First-principles data

With r2SCAN, we obtain for Li2 S4 Sn1 Sr1 (I-42m) a modulus of rigidity of 21.8 GPa and a Young's modulus (Y) of 55.6 GPa.
With r2SCAN, we obtain for Cu1 Ge2 La3 (Pnma) a modulus of rigidity of 35 GPa and a Young's modulus (Y) of 88 GPa.
Calculations on Al1 Be2 Ir1 (Fm-3m) with r2SCAN yield a modulus of rigidity of 46.3 GPa and a Young's modulus (Y) of 128 GPa.
With r2SCAN, we obtain for Cu1 Na2 O4 Ta1 (P2/c) a modulus of rigidity of 28.9 GPa and a Young's modulus (Y) of 74.5 GPa.